First-principles data

Formula; Case; Functional; Mean germanium–carboxyl oxygen bond length [Å]; Average distance between Ge and the coordinating ring N of the ligand [Å]; Mean Ge–O(hydroxido) bond length [Å]; Average Ge–O_w bond distance [Å]; n_HB donated to outer-shell waters; Hydrogen-bond number N_HB (donor: outer waters, acceptor: solute)
aqueous-phase [Ge(C6H4NO2)(OH)3(H2O)]; "octahedral, singlet, ligand bound by 1 carboxyl O and 1 ring N; ligand, in any protonation state: picolinate"; B3LYP-D4/C-PCM with 12 explicit outer waters; 1.978; 2.057; 1.845; 2.037; 3; 5